DFT results

When Zr9S (131) (space group Fddd) is calculated with DFT-r2SCAN, the vacuum work function is 3.40 eV.